Q: What does DFT-PBEsol give for SnCd2Pb2S5 [R3m, rhombohedral]?
A: The energy of formation is -0.52 eV per atom.